Computed values

α-cristobalite SiO2(101) surface with 4.9 OCH3 groups per nm², Al atom (in C2H6Al; bonded to 2 C, and to 2 O of the surface) of reacted AlMe3 (split into C2H6Al (on O) and C2H6 (with CH3 from the slab, with no bond to the surface)), 0.61 nm⁻² coverage
functional: HSE06 ΔSCF on r2SCAN+rVV10 geometries
remark: not checked against measurements; other products may be lower
core-level shift (CLS) of Al 2p3/2 relative to aluminum coordinated to 3 C in the free AlMe3 molecule: -1.55 eV

bare a-Al2O3 surface, surface Al atom (bonded to 5 O; 2.4 Å below the adsorbate-free surface's top heavy atom) beside intact adsorbed MeOH, 0.90 nm⁻² coverage
functional: PBEsol ΔSCF on r2SCAN+rVV10 geometries
remark: one small patch, and a learned potential made the glass; at best metastable, as a reacted form is lower
ΔBE(Al 2p3/2) vs. the substrate peak: 0.28 eV

AlN(0001) with 75% F coverage relative to the top-layer Al sites, surface Al atom (bonded to F and 3 N; 1.7 Å below the adsorbate-free surface's top heavy atom) beside intact adsorbed AlMe2Cl, 1.00 nm⁻² coverage
functional: PBEsol ΔSCF on r2SCAN+rVV10 geometries
remark: its lab check passed, but had no case like this; the slab has an unscreened polarization field; the slab's own field lowers the top's lines by roughly 0.55 eV against the substrate's; at best metastable, as a reacted form is lower; a bond of the surface opens
ΔBE(Al 2p3/2) vs. the substrate peak: -0.24 eV

TiN(111) with a complete NH monolayer at the would-be N positions, Al atom (in C4H10AlO; bonded to O and C, and to 2 N of the surface) of the adsorbed product of the step N-H* + AlMe2(OiPr) → N-AlMe(OiPr)* + CH4, 1.08 nm⁻² coverage
functional: RPBE ΔSCF on r2SCAN+rVV10 geometries
remark: not checked against measurements; an idealized termination; the product may have lower forms; the hole is probably overscreened in this small cell
core-level Al 2p3/2 binding-energy shift (relative to Al bonded to O and 2 C in gaseous AlMe2(OiPr), after adding the adsorbate-free surface's work function): -3.62 eV

clean anatase-TiO2(101) slab, Al atom (bonded to 3 C, and to O of the surface) of intact adsorbed AlEt3, 0.86 nm⁻² coverage
functional: PBEsol ΔSCF on r2SCAN+rVV10 geometries
remark: not checked against measurements; at best metastable, as a reacted form is lower
ΔE_B(Al 2p3/2) vs. gas-phase Al(C2H5)3 (Al bonded to 3 C): -1.40 eV

hydroxylated hexagonal La2O3(0001), with 10.0 OH per nm², Al atom (in AlClHO; bonded to O and Cl, and to 2 O of the surface) of the adsorbed product of the step O-AlMeCl* + H2O → O-AlCl(OH)* + CH4 (earlier: AlMe2Cl monomer binds at O-H and loses Me as CH4), coverage 0.83 per nm²
functional: HSE06 ΔSCF on r2SCAN+rVV10 geometries
remark: not checked against measurements; one of several forms of this termination; the surface is metastable, as it has a lower form; the product may have lower forms; a little less sure, as it converged slowly
ΔE_B(Al 2p3/2) relative to gaseous Me2AlCl (reference Al bound to 2 C and Cl): -3.01 eV

bare (111)-oriented platinum surface, Al atom (in C4H10AlO; bonded to O and C, and to 2 Pt of the surface) of the adsorbed product of the step AlMe2(OiPr) → AlMe(OiPr)* + Me*, 0.94 nm⁻² coverage
functional: r2SCAN ΔSCF on r2SCAN+rVV10 geometries
remark: not checked against measurements; the program warned about the relaxation's electronic state; the product may have lower forms
core-level Al 2p3/2 binding-energy shift (relative to Al bonded to O and 2 C in gaseous AlMe2(OiPr), after adding the adsorbate-free surface's work function): -1.24 eV
initial-state part of the Al 2p3/2 shift (relative to Al bonded to O and 2 C in gaseous AlMe2(OiPr), after adding the adsorbate-free surface's work function): 1.66 eV
final-state (screening) part of the Al 2p3/2 shift (relative to Al bonded to O and 2 C in gaseous AlMe2(OiPr), after adding the adsorbate-free surface's work function): -2.90 eV

Si(100)-(2×1) with the dangling bond of every dimer atom saturated by one F, Al atom (bonded to O and 2 C, and to F of the surface) of intact adsorbed AlMe2(OiPr), 0.85 nm⁻² coverage
functional: HSE06 ΔSCF on r2SCAN+rVV10 geometries
remark: not checked against measurements; at best metastable, as a reacted form is lower
Al 2p3/2 core-electron binding energy shift (ΔCEBE) from Al attached to O and 2 C in gaseous (CH3)2AlOCH(CH3)2: 0.90 eV

hydroxylated wurtzite ZnO(0001), with 5.6 bridging OH per nm², Al atom (in C4H10Al; bonded to 2 C, and to 2 O of the surface) of reacted AlEt3 (split into C4H10Al (on O) and C2H5 (on Zn)), coverage 0.92 per nm²
functional: PBEsol ΔSCF on r2SCAN+rVV10 geometries
remark: not checked against measurements; the slab has an unscreened polarization field; other products may be lower
ΔE_B(Al 2p3/2) vs. gas-phase Al(C2H5)3 (Al bonded to 3 C): -2.55 eV

bare (10-10) β-Si3N4, Al atom (in AlCl; bonded to Cl, and to 3 N of the surface) of reacted AlCl3 (split into AlCl (on N) and 2 × Cl (on Si)), 0.76 nm⁻² coverage
functional: HSE06 ΔSCF on r2SCAN+rVV10 geometries
remark: not checked against measurements; other products may be lower
Al 2p3/2 BE shift from Al with 3 bonded Cl neighbors in AlCl3 vapor: -2.41 eV

bare (0001)-oriented cobalt surface, Al atom (bonded to 2 C, and to 3 Co of the surface) of intact adsorbed AlEt3, 1.19 nm⁻² coverage
functional: PBEsol ΔSCF on r2SCAN+rVV10 geometries
remark: not checked against measurements; partly dissociated, with a bond stretched by over 18%; at best metastable, as a reacted form is lower
core-level Al 2p3/2 binding-energy shift (relative to Al bonded to 3 C in gaseous AlEt3, after adding the adsorbate-free surface's work function): -1.44 eV

bare C54-TiSi2(001), Al atom (in C2H6Al; bonded to 2 C, and to 2 Si and 2 Ti of the surface) of reacted AlHMe2 (split into C2H6Al (on Si and Ti) and H (on Si and Ti)), coverage 0.64 per nm²
functional: RPBE ΔSCF on r2SCAN+rVV10 geometries
remark: not checked against measurements; the thin slab distorts; the surface is metastable, as it has a lower form; other products may be lower
core-level Al 2p3/2 binding-energy shift (relative to Al bonded to H and 2 C in gaseous AlHMe2, after adding the adsorbate-free surface's work function): -3.46 eV

bare (111)-oriented copper surface, Al atom (bonded to 3 O, and to Cu of the surface) of intact adsorbed Al(OMe)3, 1.14 nm⁻² coverage
functional: r2SCAN ΔSCF on r2SCAN+rVV10 geometries
remark: not checked against measurements
core-level Al 2p3/2 binding-energy shift (relative to Al bonded to 3 O in gaseous Al(OMe)3, after adding the adsorbate-free surface's work function): -2.47 eV
initial-state part of the Al 2p3/2 shift (relative to Al bonded to 3 O in gaseous Al(OMe)3, after adding the adsorbate-free surface's work function): 0.49 eV
final-state (screening) part of the Al 2p3/2 shift (relative to Al bonded to 3 O in gaseous Al(OMe)3, after adding the adsorbate-free surface's work function): -2.96 eV